Simulation summary

formula; space group; case; functional; remark; result
Ir2 Rh1; P-3m1; (10-11) surface plane, film thickness 11.0 Å; r²SCAN+SOC; -; density of electronic states g(E) within roughly 0.2 eV on either side of the Fermi level 1.172 states/eV per atom
Bi1 Cs1 I6 In1 Rb1; R3; -; DFT (PBEsol); -; volume per atom 46.9 Å³ per atom
Ag2 Cu2 O6 Te1; C2/m; -; DFT (PBEsol); not the ground state; "density of electronic states g(E) within roughly 0.4 eV on either side of the Fermi level 0.248 states/eV per atom; spin polarization around the Fermi energy -20.78 %; Voigt–Reuss–Hill shear modulus 22.95 GPa; Young's modulus E in the Hill approximation 60.25 GPa; largest on-site spin moment 0.570 μ_B; isotropic Poisson ratio (VRH) 0.312"
Ge1 S5 Sc6; C2/m; -; DFT (PBEsol); -; calculated band gap E_g 0.00 eV
Cu1 Mg1 Pd2; -; (110)-cut slab, approx. thickness 11 Å, Al instead of the outermost Cu; DFT (PBEsol); -; calculated band gap E_g 0.00 eV
Ca1 P4; P21/c; (0 1 0) surface plane, film thickness 7.7 Å; HSE06 hybrid DFT; -; E_vac − E_CBM 3.34 eV
Co2 Mn1 Ti8 W1; C2/m; -; DFT (PBEsol); -; volume per atom 14.3 Å³ per atom
ZnGa2SSe3; P1; Hg substituting for Zn, 1 in 5; r2SCAN meta-GGA; -; "unit-cell edge length a 5.537 angstrom; b-axis lattice constant 5.561 angstrom; lattice parameter c 6.656 angstrom; ⟨d⟩ from the doped site to its 4 NNs 2.627 angstrom; relative change in volume per atom 1.586 %"
As1 Ba1 F1; C2/m; (0 1 0) surface plane, film thickness 8.9 Å; HSE06 hybrid DFT; -; calculated minimum direct energy gap 0.759 eV
As1 S1 Sb1 Se2; Cm; -; r²SCAN+D4; -; "absorption edge at α = 10 μm⁻¹ 1.381 eV; R at 589 nm 51.92 %; real part of the complex refractive index at 589 nm 4.957; k (589 nm) 2.399; real part of the complex refractive index at 193 nm 1.002; k (193 nm) 1.689"
O1 Sb2 Sr4; I4mm; (1 0 0) surface plane, film thickness 7.4 Å; AM05; doubtful: it includes the strain energy of another functional's geometry; E_surf 0.85 J m-2
Hf1 Ni4 Si2; P42/mnm; neutral Ni-on-Si antisite defect (NiSi), 28-atom host supercell, chemical potentials taken from the elemental phases; r2SCAN meta-GGA; -; defect formation enthalpy ΔH_f 2.06 eV